DFT results

titanium molybdenum nitride (Ti$_{3}$MoN$_{2}$) (space group Imm2), (100)-oriented surface, thickness t = 4.1 Å
functional: DFT (LDA)
vacuum work function: 3.73 eV

titanium monosulfide, (11$\bar{2}$0)-oriented film, ~8 Å thick
functional: BLYP
vacuum work function: 3.37 eV

delafossite CuInO2 (space group R-3m), (10-10) surface, 3.9 Å film
functional: PBE+D3(BJ)
vacuum work function: 5.54 eV

Ca$_{4}$AsSbO (space group I4mm), (100)-oriented surface, thickness t = 11.4 Å
functional: DFT-PBEsol
vacuum work function: 3.11 eV

W-Mo compound WMo (space group Imma), (001)-oriented surface, thickness t = 17.8 Å
functional: DFT-PBEsol
vacuum work function: 4.79 eV

Li2GaPTe (space group P4/mmm), (110) surface, 10.2 Å film
functional: DFT-PBE
vacuum work function: 4.59 eV

YCu, (110) film, about 7 Å thick
functional: DFT (LDA)
vacuum work function: 3.44 eV

hafnium zirconium nitride (HfZrN$_{2}$) (space group P$\bar{6}$m2), (11$\bar{2}$0)-oriented surface, thickness t = 4.8 Å
functional: DFT-PBE
vacuum work function: 3.67 eV

Cr-Au compound CrAu$_{4}$ (space group I4/m), (110)-oriented surface, thickness t = 4.6 Å
functional: RPBE
vacuum work function: 4.66 eV

niobium vanadium carbide (Nb$_{3}$VC$_{2}$) (space group P3m1), (11$\bar{2}$0)-oriented surface, thickness t = 9.3 Å
functional: DFT-PBE
vacuum work function: 3.33 eV

HfPtBi (space group I4mm), (110) surface, 7.2 Å film
functional: DFT-PBE
vacuum work function: 3.90 eV

cobalt molybdenum germanide (CoMoGe$_{2}$) (space group P2$_{1}$), (100)-oriented surface, thickness t = 14.5 Å
functional: DFT-PBEsol
vacuum work function: 4.61 eV

Tl$_{2}$VCS (space group P$\bar{6}$m2), (11$\bar{2}$0)-oriented surface, thickness t = 6.8 Å
functional: PW91
remark: doubtful
vacuum work function: 3.20 eV

TiIrSi2, (100) film, about 8 Å thick (on the ordered crystal's own axes)
functional: DFT-r2SCAN
vacuum work function: 4.76 eV

TiTaSi2 (space group P-6m2), (11-20) surface, 5.8 Å film
functional: DFT-PBEsol
vacuum work function: 3.54 eV

HfTe2 (space group P-3m1), sheet, 3 layers
functional: DFT (LDA)
vacuum work function: 5.04 eV

Li-In-Ga compound Li$_{3}$InGa (space group R3m), (11$\bar{2}$0)-oriented surface, thickness t = 9.0 Å
functional: DFT-PBE
vacuum work function: 3.49 eV

hafnium zirconium niobium telluride (HfZrNbTe$_{6}$) (space group Cm), 2D sheet, 1-layer slab
functional: PBE+D3(BJ)
vacuum work function: 4.61 eV

tantalum molybdenum sulfide (TaMoS$_{4}$), Sb$_\text{Mo}$ defect in a sheet, 25% Sb substitution
functional: DFT-PBEsol
vacuum work function: 5.83 eV

tantalum hemicarbide, (10$\bar{1}$0)-oriented film, ~8 Å thick
functional: DFT-PBE
vacuum work function: 3.71 eV

6R-CaSi2 (space group R-3m), (11-20) surface, 5.8 Å film
functional: DFT-PBEsol
vacuum work function: 3.66 eV

titanium molybdenum silicide (TiMoSi$_{4}$) (space group F222), (110)-oriented surface, thickness t = 6.0 Å
functional: DFT (LDA)
vacuum work function: 4.49 eV

WSeTe (space group P6$_{3}$mc), 2D sheet, 4-layer stack
functional: rev-vdW-DF2
remark: doubtful
vacuum work function: 5.52 eV

MoGeSi (space group I4mm), (110)-oriented surface, thickness t = 9.2 Å
functional: rev-vdW-DF2
vacuum work function: 4.54 eV